Compound  System  Method  Remark  Result
S2Ta  free-standing 2D crystal, two layers, turned 180°, S over Ta  PBE+D3(BJ)  -  DOS near EF (about ±0.2 eV) 0.749 states/eV per atom; bilayer binding energy 0.501 J/m²
SnTe2  free-standing 2D crystal  PBE+D3(BJ)  doubtful  DOS near EF (about ±0.2 eV) 0.482 states/eV per atom